{"compound": "LiVN2", "space_group": "No. 122", "method": "WC", "calculated widest gap near the Fermi level [eV]": 1.385, "calculated gap between filled and empty levels [eV]": 1.385}
{"compound": "FeCo4Pt", "space_group": "No. 191", "system": "(10-10) slab, 6.9 Å film", "method": "HSE06", "calculated band gap [eV]": 0.00}
{"compound": "MnRhCoSi", "space_group": "No. 216", "system": "Ni(Co) defect, 1 in 8", "method": "PBEsol", "density of states within about 0.4 eV of the Fermi level [states/eV per atom]": 0.450, "spin polarisation near the Fermi level [%]": 20.06, "net spin moment of the cell [μB]": 38.96, "largest spin moment on one atom [μB]": 3.320}
{"compound": "Mg4ScSe5", "space_group": "I4/mmm", "method": "PBEsol", "volume [Å³/atom]": 20.2}
{"compound": "MgScNi4", "space_group": "No. 216", "system": "neutral Sc(Ni) defect, 24-atom cell", "method": "LDA", "density of states within about 0.4 eV of the Fermi level [states/eV per atom]": 0.717}
{"compound": "6H-ZnS", "space_group": "No. 186", "system": "Si(S) defect (site 1 of 3), 1 in 24", "method": "r2SCAN+D3(BJ)", "remark": "doubtful: the moment doesn't fit the electron count, so bands are partly filled on this k-mesh", "net spin moment of the cell [μB]": 0.875, "largest spin moment on one atom [μB]": 0.227}
{"compound": "CaPt2GeSi", "space_group": "P4/nmm", "system": "(100) surface, 8.5 Å film", "method": "PBEsol", "work function [eV]": 4.19}
{"compound": "CuHgF5", "space_group": "P-1", "system": "neutral F vacancy (next to 2 Cu), 28-atom cell", "method": "PBEsol", "calculated widest gap near the Fermi level [eV]": 0.945, "calculated gap between filled and empty levels [eV]": 0.000}